Computed values

According to DFT-r2SCAN, Rb3AsF6 in R3 has a volume of 20 Å³ per atom.